DFT results

[r2SCAN] Nd2ZrVO6(010) surface (space group No. 14): surface energy σ = 1.41 J/m²
[r2SCAN] Tc2As3(01-1) surface (space group No. 2): surface energy σ = 0.72 J/m²
[r2SCAN] Mn3BSb(310) surface (space group No. 221): surface energy σ = 1.26 J/m²
[r2SCAN] Sr3Ca5Mn8O24(010) surface (space group No. 6) (remark: may be polar): surface energy σ = 1.31 J/m²
[r2SCAN] Cs2MgGe4(111) surface (space group No. 216) (remark: may be polar): surface energy σ = 0.37 J/m²
[r2SCAN] W4Mo (space group I4/m), (312) surface: surface energy σ = 3.60 J/m²
[r2SCAN] Mn2Cu(001) surface (space group No. 70): surface energy σ = 1.46 J/m²
[r2SCAN] MnCoSi(21-31) surface (space group No. 189): surface energy σ = 1.98 J/m²
[r2SCAN] MnTcO3(0001) surface (space group No. 161) (remark: may be polar): surface energy σ = 1.48 J/m²
[r2SCAN] Mn2Te3 (space group P-31c), (0001) surface: surface energy σ = 0.33 J/m²
[r2SCAN] Hf2Ta2HgSi (space group F222), (010) surface: surface energy σ = 2.33 J/m²
[r2SCAN] CsNa3S10(110) surface (space group No. 14) (remark: may be polar): surface energy σ = 0.22 J/m²
[r2SCAN] Nb4Mn8Sn3Ge(310) surface (space group No. 221): surface energy σ = 1.54 J/m²
[r2SCAN] Li3Fe2IrAs3 (space group Pmmn), (001) surface: surface energy σ = 0.39 J/m²
[r2SCAN] Fe2AlB2 (space group Cmmm), (101) surface: surface energy σ = 2.30 J/m²
[r2SCAN] PrH3(331) surface (space group No. 225): surface energy σ = 0.67 J/m²